First-principles data

At the PET-OMat-S (machine-learned potential) level, TaNbC [P3m1] shows a shear modulus (Hill average) of 100.7 GPa, a Young's modulus (Hill average) of 262.0 GPa, an elastic constant C11 of 401.1 GPa, an elastic constant C12 of 111.4 GPa, an elastic constant C13 of 133.2 GPa and an elastic constant C33 of 423.2 GPa.
According to MACE-MPA-0 (machine-learned potential), PdNiSi2 [Pmn21] has a volume of 13.5 Å³ per atom.
According to PET-OMat-S (machine-learned potential), TiGaAl2Sb2As2 [P-4m2] (2/2 superlattice) has a formation energy of -0.20 eV per atom.
At the rev-vdW-DF2 level, a 2D sheet of LuTlPI shows a lattice constant a of 4.050 Å, a mean distance to the nearest neighbour of 2.861 Å and a height between the outermost atoms of 5.199 Å.
At the GFN1-xTB (tight binding) level, Pb3CdTe2Se2 [P21/m] (2/2 superlattice) shows a bulk modulus of 72 GPa.
At the PBEsol level, Ti2NiCu [P4/nmm] shows a density of states within about 0.4 eV of the Fermi level of 0.858 states/eV per atom.
According to PBEsol, LiMg [P-3m1] (4/4 superlattice) (remark: doubtful) has a mean distance to the nearest neighbour of 3.071 Å and a mean distance from Li to its 12 nearest neighbours of 3.101 Å.
At the PET-OMat-S (machine-learned potential) level, AgCuIn2Se2S2 [P-4] (2/2 superlattice) shows a formation energy of -0.44 eV per atom.